DFT results

In-Ga-Zn oxide (amorphous, 3:1:1 metal atomic ratio), O atom (bonded to 2 In and 2 Zn at 2.12 to 2.14 Å), quenched sample no. 8, free of defects | LAK on r2SCAN geometries (remark: such values missed their lab check; a learned potential made the glass) | ¹⁷O QCC (C_Q): 2.39 MHz
amorphous Ga-Zn oxide (Ga:Zn = 5:1), O atom (bonded to 3 Ga; 3.93 Å from the defect) at an O vacancy (charge 0; the missing O was bonded to 3 Ga; nearest metals Ga at 1.5 Å, Ga at 1.6 Å, Ga at 2.1 Å, Ga at 3.6 Å and Ga at 3.7 Å) | HSE06 on r2SCAN geometries (remark: such values missed their lab check; a learned potential made the glass; the sign means little, as η is near 1) | ¹⁷O QCC (C_Q): -4.43 MHz
amorphous In-Ga-Zn oxide (In:Ga:Zn = 1:2:1), O atom (bonded to 1 In, 1 Ga and 1 Zn; 3.17 Å from the defect) at interstitial H (charge -1; as a hydroxyl; nearest metals Zn at 2.2 Å, Ga at 2.2 Å, In at 2.7 Å, Zn at 2.8 Å and Ga at 3.1 Å) | HSE06 on r2SCAN geometries (remark: such values missed their lab check; a learned potential made the glass; metals trap two of the electrons, and in HSE06 such forms are almost never as stable as charge +1) | ¹⁷O QCC (C_Q): 5.53 MHz
amorphous In-Ga-Zn oxide (In:Ga:Zn = 2:1:3), O atom (bonded to 1 In and 3 Zn; 3.05 Å from the defect) at an O vacancy (charge 0; the missing O was bonded to 3 In and 1 Zn; nearest metals In at 2.2 Å, In at 2.3 Å, Zn at 2.4 Å, Zn at 3.2 Å and Zn at 3.2 Å) | HSE06 on r2SCAN geometries (remark: such values missed their lab check; a learned potential made the glass; it may ionize in a larger cell; includes a lasting rearrangement of the glass; the sign means little, as η is near 1) | ¹⁷O QCC (C_Q): 1.29 MHz
a-InGaO (In:Ga = 3:1), O atom (bonded to 2 In and 1 Ga; 3.16 Å from the defect) at an O vacancy holding two H (charge +2; as one H on metal and a hydroxyl; the missing O was bonded to 2 In and 2 Ga; nearest metals Ga at 1.8 Å, In at 2.4 Å, Ga at 2.4 Å, In at 2.4 Å and Ga at 3.4 Å) | HSE06 on r2SCAN geometries (remark: such values missed their lab check; a learned potential made the glass) | ¹⁷O QCC (C_Q): 6.87 MHz
amorphous In-Ga oxide (In:Ga = 2:1), O atom (bonded to 3 In; 2.89 Å from the defect) at an O vacancy (charge +2; the missing O was bonded to 2 In and 1 Ga; nearest metals Ga at 2.1 Å, In at 2.3 Å, In at 2.4 Å, In at 3.4 Å and In at 3.6 Å) | DFT (r2SCAN) (remark: such values missed their lab check; a learned potential made the glass) | ¹⁷O QCC (C_Q): 5.73 MHz | asymmetry parameter of the nuclear quadrupole interaction: 0.26
In-Ga-Zn oxide (amorphous, 1:4:1 metal atomic ratio), O atom (bonded to 1 In, 1 Ga and 1 Zn; 3.59 Å from the defect) at an O vacancy holding one H (charge -1; as H on metal; the missing O was bonded to 1 In, 1 Ga and 1 Zn; nearest metals Ga at 1.5 Å, In at 1.8 Å, Zn at 2.3 Å, In at 3.4 Å and Ga at 3.6 Å) | DFT (r2SCAN) (remark: such values missed their lab check; a learned potential made the glass; metals trap two of the electrons, and in HSE06 such forms are almost never as stable as charge +1) | ¹⁷O QCC (C_Q): 5.05 MHz | asymmetry parameter of the nuclear quadrupole interaction: 0.44
In-Ga-Zn oxide (amorphous, 1:1:2 metal atomic ratio), O atom (bonded to 2 In, 1 Ga and 1 Zn; 3.88 Å from the defect) at an O vacancy with one H 2.2 Å away (charge -1; as H on metal; the missing O was bonded to 2 Ga and 1 Zn; the metals nearest to the vacant site are Ga at 1.6 Å, Zn at 1.7 Å, Ga at 2.7 Å, Zn at 3.1 Å and Zn at 3.2 Å) | HSE06 on r2SCAN geometries (remark: such values missed their lab check; a learned potential made the glass; metals trap two of the electrons, and in HSE06 such forms are almost never as stable as charge +1; includes a lasting rearrangement of the glass) | ¹⁷O QCC (C_Q): 3.16 MHz
a-In2O3, O atom (of a hydroxyl; neighbours In at 2.22 Å (which has 5 O), In at 2.30 Å (6 O), In at 2.38 Å (6 O); H at 0.980 Å; 0.98 Å from the defect) at interstitial H (charge +1; as a hydroxyl; nearest metals In at 2.4 Å, In at 2.6 Å, In at 2.7 Å, In at 2.9 Å and In at 3.0 Å) | LAK on r2SCAN geometries (remark: such values missed their lab check; a learned potential made the glass) | ¹⁷O QCC (C_Q): -5.12 MHz | asymmetry parameter of the nuclear quadrupole interaction: 0.14
amorphous In-Ga-Zn oxide (In:Ga:Zn = 1:3:2), O atom (bonded to 1 In and 2 Ga; 3.48 Å from the defect) at an O vacancy holding one H (charge +1; as H on metal; the missing O was bonded to 3 Ga; nearest metals Ga at 1.8 Å, Ga at 1.8 Å, Ga at 3.3 Å, Ga at 3.4 Å and Ga at 3.4 Å) | LAK on r2SCAN geometries (remark: such values missed their lab check; a learned potential made the glass) | ¹⁷O QCC (C_Q): 4.74 MHz
a-InGaO (In:Ga = 1:5), O atom (bonded to 3 Ga; 3.97 Å from the defect) at an O vacancy holding two H (charge +2; as one H on metal and a hydroxyl; the missing O was bonded to 3 Ga; nearest metals Ga at 1.9 Å, Ga at 1.9 Å, Ga at 3.1 Å, Ga at 3.8 Å and Ga at 3.9 Å) | DFT (r2SCAN) (remark: such values missed their lab check; a learned potential made the glass) | ¹⁷O QCC (C_Q): 6.91 MHz | asymmetry parameter of the nuclear quadrupole interaction: 0.18
amorphous In-Ga-Zn oxide (In:Ga:Zn = 3:2:1), O atom (bonded to 1 In, 1 Ga and 1 Zn; 3.19 Å from the defect) at an O vacancy holding one H (charge -1; as H on metal; the missing O was bonded to 2 In and 2 Ga; nearest metals Ga at 1.6 Å, Ga at 1.7 Å, In at 2.5 Å, In at 2.9 Å and In at 3.5 Å) | LAK on r2SCAN geometries (remark: such values missed their lab check; a learned potential made the glass; metals trap two of the electrons, and in HSE06 such forms are almost never as stable as charge +1; includes a lasting rearrangement of the glass) | ¹⁷O QCC (C_Q): 4.47 MHz
In-Ga-Zn oxide (amorphous, 2:3:1 metal atomic ratio), O atom (bonded to 2 Ga and 1 Zn; 1.67 Å from the defect) at interstitial H (charge +1; as a hydroxyl; nearest metals Ga at 2.4 Å, Ga at 2.5 Å, Ga at 2.6 Å, In at 2.8 Å and Zn at 2.8 Å) | DFT (r2SCAN) (remark: such values missed their lab check; a learned potential made the glass) | ¹⁷O QCC (C_Q): -4.73 MHz | asymmetry parameter of the nuclear quadrupole interaction: 0.41
a-InZnO (In:Zn = 5:1), O atom (bonded to 2 In and 2 Zn at 2.00 to 2.26 Å), quenched sample no. 4, free of defects | LAK on r2SCAN geometries (remark: such values missed their lab check; a learned potential made the glass) | ¹⁷O QCC (C_Q): -1.72 MHz
In-Ga-Zn oxide (amorphous, 3:1:2 metal atomic ratio), O atom (bonded to 2 In and 2 Zn; to 3 In and 1 Zn without the defect; 2.24 Å from the defect) at interstitial H (charge -1; as H on metal; nearest metals Zn at 1.7 Å, In at 1.8 Å, In at 2.8 Å, In at 2.8 Å and Ga at 3.4 Å) | LAK on r2SCAN geometries (remark: such values missed their lab check; a learned potential made the glass; usually not the lowest form at this charge; the sign means little, as η is near 1) | ¹⁷O QCC (C_Q): -1.87 MHz
a-InZnO (In:Zn = 1:1), O atom (bonded to 3 In and 1 Zn; 3.93 Å from the defect) at interstitial H (charge +1; as a hydroxyl; nearest metals In at 2.6 Å, In at 2.7 Å, In at 2.7 Å, In at 2.8 Å and In at 2.9 Å) | LAK on r2SCAN geometries (remark: such values missed their lab check; a learned potential made the glass) | ¹⁷O QCC (C_Q): -2.29 MHz
amorphous In-Ga-Zn oxide (In:Ga:Zn = 1:3:6), O atom (bonded to 1 In, 1 Ga and 1 Zn at 1.82 to 2.21 Å), defect-free, quenched sample 6 | LAK on r2SCAN geometries (remark: such values missed their lab check; a learned potential made the glass) | ¹⁷O QCC (C_Q): 3.40 MHz
amorphous InGaZnO4 quenched at 3 K/ps, O atom (bonded to 2 Ga and 1 Zn; 3.54 Å from the defect) at an O vacancy (charge +2; the missing O was bonded to 2 In and 2 Zn; nearest metals Zn at 2.1 Å, In at 2.2 Å, In at 2.3 Å, Zn at 2.5 Å and Ga at 2.7 Å) | HSE06 on r2SCAN geometries (remark: such values missed their lab check; a learned potential made the glass; includes a lasting rearrangement of the glass) | ¹⁷O QCC (C_Q): 5.67 MHz
a-InZnO (In:Zn = 2:1), O atom (bonded to 4 In; 3.55 Å from the defect) at interstitial H (charge -1; as H on metal; nearest metals In at 1.9 Å, In at 2.0 Å, Zn at 2.9 Å, In at 3.1 Å and In at 3.1 Å) | LAK on r2SCAN geometries (remark: such values missed their lab check; a learned potential made the glass; usually not the lowest form at this charge; the sign means little, as η is near 1) | ¹⁷O QCC (C_Q): -0.58 MHz
a-GaZnO (Ga:Zn = 2:1), O atom (bonded to 2 Ga and 2 Zn at 1.86 to 2.07 Å), quenched sample no. 3, free of defects | LAK on r2SCAN geometries (remark: such values missed their lab check; a learned potential made the glass) | ¹⁷O QCC (C_Q): -2.42 MHz
a-InZnO (In:Zn = 1:2), O atom (bonded to 1 In and 3 Zn; 3.04 Å from the defect) at interstitial H (charge +1; as a hydroxyl; nearest metals Zn at 2.2 Å, In at 2.5 Å, In at 2.7 Å, Zn at 2.8 Å and Zn at 2.9 Å) | LAK on r2SCAN geometries (remark: such values missed their lab check; a learned potential made the glass) | ¹⁷O QCC (C_Q): -2.08 MHz
amorphous In-Ga oxide (In:Ga = 1:1), O atom (bonded to 3 In; 3.18 Å from the defect) at an O vacancy holding two H (charge +2; as one H on metal and a hydroxyl; the missing O was bonded to 2 In and 2 Ga; nearest metals Ga at 2.0 Å, In at 2.3 Å, Ga at 2.3 Å, In at 3.0 Å and In at 3.3 Å) | LAK on r2SCAN geometries (remark: such values missed their lab check; a learned potential made the glass; the sign means little, as η is near 1) | ¹⁷O QCC (C_Q): 2.88 MHz
a-InGaO (In:Ga = 1:2), O atom (bonded to 3 Ga; 3.56 Å from the defect) at interstitial H (charge -1; as H on metal; nearest metals Ga at 1.5 Å, Ga at 2.8 Å, Ga at 3.0 Å, Ga at 3.3 Å and In at 3.4 Å) | DFT (r2SCAN) (remark: such values missed their lab check; a learned potential made the glass; usually not the lowest form at this charge) | ¹⁷O QCC (C_Q): 5.97 MHz | asymmetry parameter of the nuclear quadrupole interaction: 0.40
In-Ga-Zn oxide (amorphous, 2:1:2 metal atomic ratio), O atom (bonded to 1 In and 2 Ga at 1.84 to 2.20 Å), quenched sample no. 5, free of defects | r2SCAN with semicore states (remark: such values missed their lab check; a learned potential made the glass) | ¹⁷O QCC (C_Q): 5.51 MHz